DFT results

When HgSb4Te7 (space group #164) is calculated with r2SCAN+D4, the density is 6.81 g/cm³ and the energy above competing phases is 18 meV/atom.
When Sr4CaMg4Co3(PO4)8 (space group #1) is calculated with r2SCAN+U, the density is 3.80 g/cm³ and the energy above competing phases is 18 meV/atom.
We ran r2SCANh on PrBi7In8O24 (space group #1) and found that its density is 8.66 g/cm³ and its energy above competing phases is 45 meV/atom.
We ran r2SCAN on LiIrO3 (space group #63) (no spin) and found that its density is 8.15 g/cm³, its cohesive energy is 4.63 eV/atom and its states at Fermi level is 0.539 per eV per atom.
When SrHf4N6 (space group Cmcm) is calculated with r2SCAN, the density is 10.25 g/cm³, the energy above competing phases is -39 meV/atom and the cohesive energy is 6.95 eV/atom.
When CuFeO3 (space group R-3) is calculated with r2SCAN+U, the density is 5.70 g/cm³ and the energy above competing phases is 32 meV/atom.
We ran r2SCAN+rVV10 on Th2Al (space group #140) and found that its density is 9.76 g/cm³, its energy above competing phases is -2 meV/atom, its cohesive energy is 5.73 eV/atom and its states at Fermi level is 0.95 per eV per atom. When it is measured, the density is 9.67 g/cm³ (given as specific gravity).
We ran r2SCAN+rVV10 on CaRhBi2 (space group #63) and found that its density is 8.67 g/cm³, its energy above competing phases is 151 meV/atom, its cohesive energy is 3.72 eV/atom and its states at Fermi level is 0.40 per eV per atom.
When Cs12Pb11GeBr24Cl12 (space group #8) is calculated with HSEsol, the density is 4.85 g/cm³ and the energy above competing phases is 12 meV/atom.
We ran r2SCAN on Co3Sn5Si (space group #12) and found that its density is 7.30 g/cm³, its energy above competing phases is 204 meV/atom, its cohesive energy is 3.81 eV/atom and its states at Fermi level is 0.32 per eV per atom.
When scandium orthoniobate (space group #36) is calculated with r2SCAN, the density is 4.41 g/cm³, the energy above competing phases is 141 meV/atom and the cohesive energy is 6.86 eV/atom.
We ran r2SCAN on CuTi6N4 (space group #63) and found that its density is 5.55 g/cm³, its energy above competing phases is 7 meV/atom, its cohesive energy is 6.17 eV/atom and its states at Fermi level is 0.44 per eV per atom.
When Hg6Si2O7 (space group C2/m) is calculated with r2SCAN, the density is 8.90 g/cm³, the energy above competing phases is -37 meV/atom and the cohesive energy is 3.54 eV/atom. When it is measured, the density is 9.4 g/cm³ (edgarbaileyite, directly measured).
When FeB-type YNi is calculated with r2SCAN, the density is 6.10 g/cm³, the energy above competing phases is -27 meV/atom, the cohesive energy is 4.76 eV/atom and the states at Fermi level is 0.70 per eV per atom.
We ran r2SCAN+rVV10 on Rb2MgCl4 (space group I4/mmm) and found that its density is 2.84 g/cm³, its energy above competing phases is -3 meV/atom and its cohesive energy is 3.56 eV/atom.
We ran r2SCAN+rVV10 on Th5RuSb3 (space group P63/mcm) and found that its density is 10.75 g/cm³, its energy above competing phases is -3 meV/atom, its cohesive energy is 6.07 eV/atom and its states at Fermi level is 0.78 per eV per atom.
When K4ThO4 (space group #12) is calculated with r2SCAN+rVV10, the density is 4.10 g/cm³, the energy above competing phases is 32 meV/atom and the cohesive energy is 4.64 eV/atom.
We ran r2SCAN on Rh2ZnGa (space group #123) and found that its density is 10.60 g/cm³, its energy above competing phases is 13 meV/atom, its cohesive energy is 4.46 eV/atom and its states at Fermi level is 0.27 per eV per atom.
We ran r2SCAN on rock-salt calcia (space group #225) and found that its density is 3.39 g/cm³, its energy above competing phases is -968 meV/atom and its cohesive energy is 5.68 eV/atom. In experiments on it, the density is 3.32 g/cm³ (293 K, approximate) and the cohesive energy is 1062 kJ/mol (standard enthalpy of atomization).
When Ga4S3 (space group #58) is calculated with r2SCAN+rVV10, the density is 4.34 g/cm³, the energy above competing phases is 108 meV/atom and the cohesive energy is 3.61 eV/atom.
We ran r2SCAN+rVV10 on ordered HgTe0.75S0.25 (space group #121) and found that its density is 7.81 g/cm³, its energy above competing phases is 24 meV/atom, its cohesive energy is 1.83 eV/atom and its states at Fermi level is 0.01 per eV per atom.
When TiTa3Nb2 (space group #65) is calculated with r2SCAN, the density is 12.00 g/cm³, the energy above competing phases is 41 meV/atom, the cohesive energy is 6.87 eV/atom and the states at Fermi level is 1.33 per eV per atom.
When Ba23Sr8CaO32 (space group #123) is calculated with r2SCAN0, the density is 5.76 g/cm³ and the energy above competing phases is 45 meV/atom.
We ran r2SCAN on Y7Al24NbO48 (space group #1) and found that its density is 4.17 g/cm³, its energy above competing phases is 63 meV/atom and its cohesive energy is 6.60 eV/atom.
When GeCl (space group #166) is calculated with r2SCAN, the density is 3.07 g/cm³, the energy above competing phases is 42 meV/atom and the cohesive energy is 3.23 eV/atom.
We ran r2SCAN on Cu2ZnSiSe3S (space group #8) and found that its density is 5.02 g/cm³, its energy above competing phases is 10 meV/atom and its cohesive energy is 3.59 eV/atom.
We ran r2SCAN on Fe5In3Si2 (space group Cmcm) and found that its density is 7.38 g/cm³, its energy above competing phases is 162 meV/atom, its cohesive energy is 3.98 eV/atom and its states at Fermi level is 0.41 per eV per atom.
When Hf2ZrP (space group Cmcm) is calculated with r2SCAN, the density is 10.26 g/cm³, the energy above competing phases is 2 meV/atom, the cohesive energy is 6.34 eV/atom and the states at Fermi level is 0.61 per eV per atom.
When SrAgAs (space group P63/mmc) is calculated with r2SCAN, the density is 6.01 g/cm³, the energy above competing phases is -62 meV/atom and the cohesive energy is 3.43 eV/atom.
We ran r2SCAN on ZrCoCu (space group Cmcm) and found that its density is 8.18 g/cm³, its energy above competing phases is 90 meV/atom, its cohesive energy is 4.93 eV/atom and its states at Fermi level is 0.73 per eV per atom.
When Mg3TeO6 (space group R-3) is calculated with r2SCAN+rVV10, the density is 4.50 g/cm³, the energy above competing phases is -46 meV/atom and the cohesive energy is 4.90 eV/atom. In the lab, it shows a density of 4.45 g/cm³ (single crystal, X-ray density, X-ray diffraction).
We ran optB86b-vdW on Ba2Zn (space group #139) and found that its density is 4.60 g/cm³, its energy above competing phases is -11 meV/atom and its states at Fermi level is 1.15 per eV per atom.